Calculated properties

1. a 5-atom Bi cluster on bare TaC(100), lowest flat-lying form: r2SCAN+rVV10 d_min(Bi-Bi) in the cluster 2.96 angstrom, shortest adsorbate–C(surface) distance 2.30 angstrom, net atomic charge summed over the cluster, Bader method -0.43 e, sum of the Hirshfeld spin moments of the cluster atoms 0.0 μB, cluster adhesion energy referenced to the unrelaxed gas-phase cluster in its supported shape (positive means bound) 8.83 eV